Calculated properties

r2SCAN + Landauer transport gives Mg-decorated Σ11 (113)[1-10] STGB of FCC Rh (on Rh sites, solute coverage 8.35 atoms/nm²) (remark: this method missed its lab check on pure metals' clean boundaries; may not be converged) a ΔRA relative to the clean boundary of 0.518 fΩ m², an ASR (area-specific resistance) of 0.713 fΩ m², a mean electron reflection probability of 62.7 % and an area-normalized Landauer conductance of 0.8795 ×10¹⁵ S/m².